Simulation summary

trigonal V2TeSe3 [#164] by HSE06+D3(BJ) -> E_form -0.8 eV/atom
trigonal BaVBiO6 [#149] by r²SCAN -> frequency of the lowest Γ-point optical mode (negative values denote imaginary frequencies) -69.07 1/cm, average electronic part of the relative permittivity 5.223, static refractive index n(0) averaged over directions 2.285
tetragonal MgCd5Ir4Ag2 [#139] by r²SCAN -> density of states within about 0.4 eV of the Fermi energy 0.475 states/eV per atom, highest Γ-point phonon frequency of the simulation cell 292.1 1/cm, mixing energy relative to Mg3Ir2Ag and Cd3Ir2Ag in the P4/mmm structure -9.736 meV atom⁻¹
rhombohedral Nb2InC [#166] by PBEsol -> e-ph resistivity at 300 K (I ∥ ab) 22.30 μΩ cm, c-axis resistivity due to electron-phonon scattering at 300 K 22.32 μΩ cm, total EPC strength λ 0.419, 300 K electron mean free path 6.657 nm
orthorhombic MgScNi [#63] by PBEsol -> frequency of the lowest Γ-point optical mode (negative values denote imaginary frequencies) 87.84 1/cm, total EPC strength λ 0.357, 300 K electron mean free path 5.682 nm
cubic HfAuCu4 [#216], at 4 GPa by HSE06 (remark: without LO-TO splitting) -> maximum zone-center phonon frequency (no LO-TO splitting) 342 1/cm
orthorhombic WNbRuNi [#47] by optPBE-vdW -> V/N 15 A^3/atom
cubic CdHfF6 [#225], at 16 GPa by r²SCAN (remark: without LO-TO splitting) -> maximum zone-center phonon frequency (no LO-TO splitting) 806 1/cm